Relaxed structures from a DFT study of the reaction Y* + GeCl4(g) → [1 Ge in Y's place, with 1 Cl adsorbed]* + YCl3(g) at a top Y atom (originally bonded to 5 O) on bare bixbyite Y2O3(111)

They can include metastable forms and reference structures, such as a clean host or a free molecule. Learned potentials proposed many of the starting structures, and made any amorphous part.

A slab (ClGeO72Y47), relaxed in r2SCAN+rVV10 with the first 40 atoms held:
121
Lattice="14.9658 0 0 -7.4829 12.9608 0 0 0 27.5" pbc="T T F"
O -0.028 6.558 6
O -1.793 9.699 6
O 1.81 9.658 6
O 3.585 6.307 6.317
O -3.818 6.697 6.316
O 0.222 12.912 6.317
O 9.199 3.11 6.449
O 7.665 6.412 6.45
O 10.955 0.029 6.457
O 5.573 3.434 6.451
O 2.027 3.454 6.459
O 9.457 9.473 6.458
Y -0.003 8.639 6.75
Y 7.278 2.026 6.811
Y 9.565 5.29 6.811
Y 5.596 5.64 6.811
Y -1.866 5.791 6.893
Y 3.394 8.45 6.894
Y -1.538 11.675 6.894
Y 11.103 2.109 7.04
Y 3.754 2.286 7.041
Y 1.62 5.534 7.039
Y 7.582 8.562 7.041
Y -3.504 8.785 7.039
Y 1.873 11.597 7.039
Y 0.318 2.337 7.259
Y -5.621 11.512 7.259
Y 5.294 12.068 7.259
O 1.976 0.774 7.368
O 13.301 1.325 7.368
O 7.161 10.857 7.368
O 5.379 0.816 7.641
O 11.563 4.25 7.64
O 5.496 7.889 7.642
O -0.355 4.382 7.806
O 3.86 10.463 7.805
O -3.515 11.071 7.805
O -1.696 7.598 8.076
O 1.743 7.694 8.076
O -0.058 10.624 8.076
O 7.541 2.322 8.972
O 5.676 5.272 8.984
O 9.209 5.38 9
O 11 1.925 9.211
O 3.623 2.49 9.215
O 7.828 8.56 9.214
O 2.033 12.116 9.298
O 0.276 2.112 9.449
O 2.007 5.144 9.367
O -4.062 8.643 9.368
O -5.805 11.655 9.434
O 5.517 12.166 9.443
Y 2.132 0.884 9.835
Y 5.587 1.319 9.821
Y 11.03 4.155 9.799
Y 5.842 7.469 9.808
Y 7.172 10.669 9.826
Y 13.117 1.402 9.873
Y 0.011 4.332 10.012
Y 7.451 4.321 10.007
Y -3.75 10.801 10.013
Y 3.733 10.803 10.023
Y 9.107 1.131 10.168
Y 3.935 4.482 10.225
Y 1.833 7.276 10.22
Y 9.382 7.288 10.239
Y -2.135 7.771 10.197
Y 0.307 10.927 10.207
O -0.281 6.544 10.612
O 2.003 9.463 10.64
O -1.712 9.943 10.571
O -2.003 3.534 10.671
O 5.46 9.465 10.656
O -3.457 12.945 10.671
O 7.143 0.064 10.813
O 11.343 6.142 10.818
O 3.96 6.741 10.827
O 5.755 3.237 11.06
O 9.277 3.354 11.138
O 7.396 6.36 11.063
O 13.11 1.006 12.028
O 1.704 1.079 11.968
O 7.549 10.986 11.951
O 9.544 0.483 12.129
O 0.328 4.254 12.24
O -3.979 10.537 12.235
O 3.71 11.12 12.213
O 3.428 4.379 12.408
O 9.59 7.755 12.455
O 0.26 10.699 12.523
O 1.659 7.347 12.716
O -2.004 7.852 12.657
Y -0.305 6.327 12.789
Y -1.86 10.112 12.758
Y -1.654 3.136 12.944
Y 2.209 9.642 12.887
Ge 9.346 3.224 12.958
Y 11.243 6.322 12.968
Y 3.831 6.561 13.002
Y 5.617 10.021 12.987
Y -3.951 12.837 12.984
Y 0.129 12.937 13.038
Y 9.024 9.945 13.148
Y 11.411 0.125 13.211
Y 1.864 2.858 13.163
Y 5.437 3.385 13.19
Y 7.655 6.607 13.209
Y 14.927 0.019 13.276
O 7.767 2.478 13.382
O 10.938 2.572 13.388
O 9.353 4.983 13.387
O -1.902 12.196 13.493
O -2.017 5.186 13.61
O 5.758 5.53 13.592
O 4.036 8.615 13.559
O 3.874 1.973 13.712
O 7.27 8.667 13.692
O -0.025 2.114 14.014
O -5.695 11.928 14.013
O 5.674 11.954 14.017
Cl 1.972 11.837 14.915
